First-principles data

* hydrogenated amorphous silicon carbonitride (SiCN:H) with 21% H (modelled as Si46N32C26H28), one He atom: r2SCAN+rVV10 (remark: not checked against measurements; the glass is a bond-switching model) solution energy at the most stable site (relative to the free gas, negative if bound, median of 5 cells) -0.02 eV, median of the minimum-energy-site solution energies of 5 cells (ZPVE included, free gas as reference, negative means bound) -0.01 eV
* gaseous BH2(NHtBu), name: (tert-butylamino)borane: PBE0-D3(BJ)//ωB97X-D3(BJ) (remark: not checked against measurements) adiabatic ionisation potential (AIP) 9.12 eV
* InGaZnO$_4$ in the amorphous phase, Zn atom (bonded to 4 O; 3.67 Å from the defect) at an O vacancy (charge +2; the missing O was bonded to 2 In and 2 Zn; nearest metals Zn at 2.2 Å, In at 2.4 Å, In at 2.4 Å, Ga at 3.0 Å and Zn at 3.5 Å): r2SCAN (remark: not checked against measurements; a learned potential made the glass; includes a lasting rearrangement of the glass; without the cell's charged background, about 0.2 eV higher per unit of positive charge; with the core hole its sign may differ) initial-state chemical shift of the Zn 1s binding energy from its mean in the defect-free film -0.28 eV, initial-state Zn 1s core-level binding energy shift relative to the same atom in the defect-free structure -0.15 eV
* Y-O bond breaking by H$_2$O$_2$(aq), without O-O scission, in Y$_2$O$_3$ modeled as an Y(OH)$_2$(H$_2$O)-OY(OH)$_2$(H$_2$O) cluster, 3 further explicit waters, etchant at 1 mol/L, an alternative to the lowest path found, a path on which the metal first binds the new group: r2SCAN-D4/SMD//B3LYP-D4 (remark: this method missed its lab check; the metal has fewer neighbors than in many solids, so may react far more easily than its film; the metal may hold too few waters; ωB97M-V's barriers on metals are below measured ones; forms with a further bridge, which can be much lower, were left out) Gibbs energy of activation at 25 °C taken as the largest increase from the reactants or any preceding minimum 47.0 kJ/mol
* substrate-free 1L h-BN with one adsorbed Ni atom: HSE06 charge state with the lowest formation energy at midgap E$_F$ 0.00 e, most positive stable charge state 1 e, lowest thermodynamically stable charge state -1 e
* bare Mo(110) slab, diethyl disulfide adsorbed, 1.12 nm² cell, gas at 10 Pa: transition-state theory on optB88-vdW//r2SCAN+rVV10 (remark: not checked against measurements) log10 θ$_{eq}$ of the intact molecule at 250 °C, neglecting reactions 0.0
* Si-terminated bare CoSi$_2$(111) surface (outermost trilayer Si-Co-Si), surface Co atom (bonded to H and 7 Si; 0.6 Å below the adsorbate-free surface's top heavy atom) beside reacted SiH3(NiPr2) (split into C6H16NSi (on Co and Si) and H (on Co and Si)), coverage 0.91 per nm²: RPBE ΔSCF on r2SCAN+rVV10 geometries (remark: its lab check passed, but had no case like this; other products may be lower) cobalt 2p3/2 core-electron binding energy shift (ΔCEBE) from the same level in the substrate -0.07 eV
* amorphous SiBCN with 8% H (modelled as Si28B24N54C8H10), reaction B-N + NH3 → B-NH2 + H-N of one molecule with one B-N bond, at one 1.58 Å bond picked as typical, with the attacked B bonded to 3 N, and the leaving N to 3 B and 1 Si at angles of 103°, 106° and 136° to the bond: r2SCAN+rVV10 (remark: barely checked against measurements; the glass is a bond-switching model; this glass's gap and easiest reactions may be those of defects; probably about 0.2 eV too low, to judge by coupled cluster on molecules) transition state energy E$_{TS}$ (referenced to the free gas and pristine glass) 1.81 eV
* β-Si$_3$N$_4$(0001) slab capped with 6.0 NH$_2$/nm² and 6.0 NH/nm², etch step (*N)ZrF3 + HF(g) → *NH + ZrF4(g) (HF breaking the last Zr-N back bond; once the site has reacted with 2 HF; Zr in place of the reacting Si atom; the site also has a dative bond to *NH2), 1.50 nm² cell: HSE06-D3(BJ)//r2SCAN+rVV10 (remark: not checked against measurements) reaction energy from separated reactants to separated products 0.51 eV, ΔE (separated reactants → adsorbed products) -1.41 eV, E$_{des}$ of the gaseous product 1.92 eV
* clean platinum (111) versus OH-terminated amorphous SiO$_2$ (4.1 OH/nm²), initial uptake of HfCl4 after the inhibitor (dimethylamino)trimethylsilane (100 Pa; a layer with a one-molecule gap in each cell wherever it stays), precursor at 10 Pa: transition-state theory on rev-vdW-DF2//r2SCAN+rVV10 (no better than guessing on published processes) (remark: this method missed its lab check on sticking probabilities; first steps on ideal surfaces, not a film's selectivity; one patch of a glass that a learned potential made; the slab has a lower form; this approach missed its lab check on selectivity; uptake on Pt(111) may be too high; uptake on SiO2 may be too high) log10 uptake rate on Pt(111) minus log10 uptake rate on SiO$_2$ at 150 °C 3.1, log10 uptake rate on Pt(111) minus log10 uptake rate on SiO$_2$ at 250 °C 3.4
* a free-standing (100) film of 6 cation layers cut from antipolar orthorhombic (Pbca) HfO2, indexed on a 10.0 × 5.2 × 5.0 Å cell, with 1 × (O added as a peroxide) on each face per 26 Å² cell: HSE06 on r2SCAN+rVV10 geometries (remark: not checked against measurements) specific surface energy (mean of both faces, relative to the crystal and free O2 at 0 K) 2.1 J m-2, ΔE vs. bulk m-phase (P21/c) and free O$_2$ at 0 K 631.8 meV per cation, ΔE$_{bulk}$ of the parent phase relative to the m-phase (P21/c) 57.8 meV per cation, E$_{ads}$ per O bound as peroxide (vs. bare film + O$_2$, negative if favorable) 0.242 eV, magnitude of the vacuum-level step across the film 0.00 eV, ionisation energy change ΔIE from the bare film (bulk band-edge reference, two-face average) -0.02 eV
* amorphous oxide with a metal composition of In:Ga:Zn = 1:3:2, O atom (bonded to 2 Ga and 1 Zn; 2.81 Å from the defect) at an O vacancy holding one H (charge -1; as H on metal; the missing O was bonded to 2 Ga and 1 Zn; nearest metals Zn at 1.2 Å, Ga at 1.8 Å, Ga at 2.2 Å, Zn at 3.1 Å and Zn at 3.6 Å): HSE06 on r2SCAN geometries (remark: such values missed their lab check; a learned potential made the glass; metals trap two of the electrons, and in HSE06 such forms are almost never as stable as charge +1; includes a lasting rearrangement of the glass) NQCC C_Q for ¹⁷O 6.14 MHz
* aqueous half-reaction [WO4]²⁻ + 2 H2O + H⁺ + e⁻ ⇌ [WO(OH)5]²⁻: r2SCAN-D4/SMD//B3LYP-D4 with no outer waters (remark: the same calculation in ωB97M-V/SMD missed its lab check; the method's mean absolute error on like measurements is 0.26 V) standard reduction potential vs. SHE -1.47 V
* Al(N(CH3)2)2(EtCp) adsorbed on Al/Co-terminated CoAl(110): rev-vdW-DF2 (remark: this method missed its lab check on binding energies) ΔG of adsorption at 200 °C and a pressure of 10 Pa, harmonic adsorbate model -1.71 eV, ΔG of adsorption at 300 °C and a pressure of 10 Pa, harmonic adsorbate model -1.36 eV, ΔG of adsorption at 400 °C and a pressure of 10 Pa, harmonic adsorbate model -1.00 eV
* Co + Re system (two neutral atoms in free space), lowest electronic state found, relative to the separate atoms: scalar-relativistic PBE0 (remark: not checked against measurements) energy relative to the separated atoms at R = 0.7 Å 708.7 eV, energy relative to the separated atoms at R = 0.8 Å 393.7 eV, energy relative to the separated atoms at R = 0.9 Å 226.1 eV
* fluorinated α-Al$_2$O$_3$(0001) with 15.3 F/nm², ligand transfer F* + SiCl4 → Cl* + SiFCl3, which hands Cl to a top Al atom (originally bonded to 3 O and 3 F), 1.37 nm² cell: transition-state theory on rev-vdW-DF2//r2SCAN+rVV10 (remark: r2SCAN+rVV10 missed its lab check on barriers; a higher saddle may lie on the way; a surface atom is also pulled from its site) log10 of the reaction rate per free site (s⁻¹) from the gas at 1 Torr and 150 °C -30.2, log10 of the reaction rate per free site (s⁻¹) from the gas at 1 Torr and 250 °C -24.1, log10 of the reaction rate per free site (s⁻¹) from the gas at 1 Torr and 350 °C -19.9, log10 of the unimolecular rate constant in s⁻¹ at 150 °C, adsorbed state to transition state -21.9, log10 of the unimolecular rate constant in s⁻¹ at 250 °C, adsorbed state to transition state -15.4, log10 of the unimolecular rate constant in s⁻¹ at 350 °C, adsorbed state to transition state -10.9
* gas-phase dissociative ionization e⁻ + SeHMe → SeMe + H⁺ + 2 e⁻: ωB97M-V//ωB97X-D3(BJ) (remark: not checked against measurements) thermodynamic threshold (T = 0 K) 16.58 eV
* bare Pt(111) slab, reaction Hf(NMe2)4 → Hf(NMe2)3* + NMe2* (Hf(NMe2)4 = tetrakis(dimethylamido)hafnium) at a full inhibitor layer of aniline (bound by aniline → aniline*; 1.8 per nm²), 1.67 nm² cell: rev-vdW-DF2//r2SCAN+rVV10 (remark: not checked against measurements; an unconfirmed saddle; the inhibitors move aside, over an unknown barrier) E$_{TS}$ relative to the separated reactants 0.57 eV, E$_{TS}$ − E$_{IS}$, with the adsorbed state as initial state (IS) 1.57 eV, ΔE$_{TS}$ = E$_{TS}$(with inhibitor) − E$_{TS}$(without inhibitor), best site on each surface 3.13 eV
* wurtzite GaN with Sc on 16.7% of the cation sites, (0001) film at 0% biaxial strain, one quasi-random Ga40Sc8N48 cell, single domain: r2SCAN+rVV10 clamped-ion term e33^(0) -0.89 C/m2, internal-strain contribution to the piezoelectric constant e33 2.10 C/m2, clamped-ion elastic constant C33 408 GPa
* CH$_3$NH* → CH$_3$* + NH* on TiSi(210) (Si-term., b < c < a): harmonic transition-state theory on r2SCAN+rVV10//rev-vdW-DF2 (remark: the same calculation in rev-vdW-DF2 missed its lab check on barriers) base-10 logarithm of the forward reaction rate constant in s⁻¹ at 200 °C -0.9, base-10 logarithm of the forward reaction rate constant in s⁻¹ at 300 °C 1.6, base-10 logarithm of the forward reaction rate constant in s⁻¹ at 400 °C 3.4, 300 °C reverse rate constant per site at unit coverages, log10(k/s⁻¹) -5.7
* a-SiO$_2$ (4.1 OH/nm²), MoO2Cl2 adsorbed on a full inhibitor layer of ethanol (bound by EtOH + OH* → C2H5O* + H2O; 3.4 per nm²), 1.45 nm² cell, gas at 10 Pa: transition-state theory on HSE06-D3(BJ)//r2SCAN+rVV10 (remark: not checked against measurements; one patch of a glass that a learned potential made; the slab has a lower form; with estimated vibrations) log10 θ$_{eq}$ of the intact molecule at 400 °C, neglecting reactions -8.1
* ionizing electron collision that splits a free SnF molecule to give F + Sn⁺ + 2e: PBE0-D3(BJ)//ωB97X-D3(BJ) (remark: not checked against measurements) thermodynamic threshold (T = 0 K) 11.97 eV
* Zn substitution for Si at the (110) TB in MnP-type NiSi, substituting for Si 1.9 Å from the boundary plane, one solute atom per 0.68 nm²: r2SCAN (remark: not checked against measurements) segregation energy relative to a substitutional site in bulk NiSi (negative = favorable segregation) -0.06 eV
* Mg + In system (two neutral atoms in free space), lowest electronic state found, classical scattering by the repulsive part of the potential, In striking Mg at rest, by laboratory energy: scalar-relativistic r2SCAN (remark: not checked against measurements) elastic stopping cross section at 572 eV 612 eV Å², elastic stopping cross section at 1717 eV 1110 eV Å², elastic stopping cross section at 5724 eV 1820 eV Å², elastic stopping cross section at 17172 eV 2590 eV Å²
* near-interfacial V_O in an amorphous HfO$_2$/InGaZn$_4$O$_7$ bilayer, both layers amorphous, 1.8 Å into the amorphous HfO2 from interface 1, at a site bonded to 3 Hf, Fermi level at the VBM of amorphous InGaZn4O7, against O2 molecules: HSE06 (remark: one site in one model; the defect moves or rebonds away from this site; a lower structure may be missing; not checked against measurements) ΔE$_f$, charge state +2 -2.98 eV
* zinc-blende GaP [F-43m], Si on Ga's site: r2SCAN Q$_{Bader}$(Si), q = +1 2.03 e, Q$_{Bader}$(Si), q = 0 1.85 e
* Al/Ir-terminated IrAl(110): Al(CH$_2$CHCH$_2$)(N(CH$_3$)$_2$)* -> Al(CH$_2$CHCH$_2$)* + N(CH$_3$)$_2$*: optB88-vdW//rev-vdW-DF2 (remark: this method puts whole depositions too far uphill) reaction energy E$_{rxn}$, non-interacting separate adsorbates 0.76 eV
* gas-phase dissociative ionization e⁻ + AuMe(N2) → AuMe + N2⁺ + 2 e⁻: ωB97M-V//ωB97X-D3(BJ) (remark: not checked against measurements; unsure, as CCSD(T) disagrees) thermodynamic threshold (T = 0 K) 16.56 eV
* In,Ta-codoped polar orthorhombic ZrO$_2$ (Pca2₁) with 12.5% In and 12.5% Ta on the cation sites, stress-free, one quasi-random Zr24In4Ta4O64 cell: r2SCAN (remark: not checked against measurements) arithmetic mean of the Voigt and Reuss bulk moduli 176 GPa, arithmetic mean of the Voigt and Reuss shear moduli 97 GPa
* SiH$_2$Cl$_2$ on Si/Ti-terminated Ti$_5$Si$_3$(0001): rev-vdW-DF2 (remark: the program warned about an electronic state; some starts fell apart, so it may be short-lived) ZPE change on adsorption -0.01 eV, net atoms-in-molecules (AIM) charge of the adsorbate -1.07 e, Δφ on adsorption at 1.44 nm² per adsorbate 0.46 eV, maximum harmonic vibrational wavenumber of the adsorbate 1407 cm^-1
* the (41-53) twin boundary in WC-type MoP: r2SCAN (remark: not checked against measurements) W$_{sep}$ 2.68 J m-2
* SiI$_2$OCH(CH$_3$)$_2$ on the Si-terminated (111) surface of C54-phase TiSi$_2$: r2SCAN+rVV10//rev-vdW-DF2 (remark: the same calculation in rev-vdW-DF2 missed its lab check) formation energy referenced to gas-phase CH$_4$, H$_2$O, SiH$_4$, HI and H$_2$ -1.37 eV